DFT results

When AlIn3O6 (aluminum indium oxide) (R3) is calculated with r²SCAN (remark: doubtful: it includes the strain energy of another functional's geometry), the energy of mixing ΔE_mix (reference states: In2O3 and Al2O3, both in space group R-3c) is 46.16 meV atom⁻¹.